compound & system & method & mean bond length d_F–Ge from the defect F to its 2 nearest Ge atoms (64-atom host supercell, 1×1×1 k-mesh) [Å] & total magnetic moment (spin contribution) [Bohr magnetons] \\
\hline
α-germanium & interstitial F atom, at the measured lattice, charge +1, C2 symmetry & r²SCAN & 1.905 & 0 \\